DFT results

Crystal & Space group & Case & Theory & Remark & Result \\
\hline
Ga4AlBN6 & R3, no. 146 & +2% [0001] uniaxial strain, lateral dimensions fixed & MACE-MPA-0 (machine-learned potential) & - & E_strained − E_unstrained 3.946 meV/atom; uniaxial stress σ (positive in tension) 6.163 GPa \\
MnGaGe & P4/nmm, no. 129 & under uniaxial strain of -2.4% in the [100] direction & PBEsol & doubtful & E_strained − E_unstrained 1.821 meV/atom \\
boron nitride & F-43m, no. 216 & (111) biaxial strain, ε = +1% & BLYP+D3(BJ) & - & E_strained − E_unstrained 3.902 meV/atom; average in-plane normal stress (+ tensile, − compressive) 10.10 GPa \\
LaLuCu2O2Se2 & P4mm, no. 99 & under uniaxial strain of -1.6% in the [100] direction & r2SCAN+D4 & - & E_strained − E_unstrained 2.015 meV/atom; uniaxial stress σ (positive in tension) -2.408 GPa \\
Pb5SnS2Te4 & Pm, no. 6 & (100) biaxial strain, ε = -2.4% & PET-OMAD-S (machine-learned potential) & - & E_strained − E_unstrained 5.959 meV/atom; average in-plane normal stress (+ tensile, − compressive) -1.402 GPa \\
Sn2AsS & R-3m & -3.6% uniaxial strain along [11-20] & PBEsol & doubtful & E_strained − E_unstrained 4.396 meV/atom \\
Ta2O5 & C2/m & +2% biaxial strain in the (100) plane, other dimensions held & AM05 & - & E_strained − E_unstrained 8.735 meV/atom; average in-plane normal stress (+ tensile, − compressive) 3.766 GPa \\
Rb2CsKAg4S4 & C2/m, no. 12 & (100) biaxial strain, ε = -1% & r2SCAN & - & E_strained − E_unstrained 1.867 meV/atom; average in-plane normal stress (+ tensile, − compressive) -1.117 GPa \\
Cd3Hg2SeTe4 & R3m, no. 160 & (10-10) biaxial strain, ε = -2.4% & r2SCAN & - & E_strained − E_unstrained 7.697 meV/atom; average in-plane normal stress (+ tensile, − compressive) -1.506 GPa \\
AgAlS2 & P3m1 & +3% biaxial strain in the (0001) plane & PET-MAD-S 1.6 (machine-learned potential) & - & E_strained − E_unstrained 14.92 meV/atom; average in-plane normal stress (+ tensile, − compressive) 4.162 GPa \\
HgPbSe2 & P-4m2 & +3% biaxial strain in the (110) plane & r2SCAN & - & E_strained − E_unstrained 2.987 meV/atom; average in-plane normal stress (+ tensile, − compressive) 0.441 GPa \\
Mg2CuAlSe4 & I-42m & -3% biaxial strain in the (100) plane & PET-OMAD-S (machine-learned potential) & - & E_strained − E_unstrained 7.798 meV/atom; average in-plane normal stress (+ tensile, − compressive) -1.793 GPa \\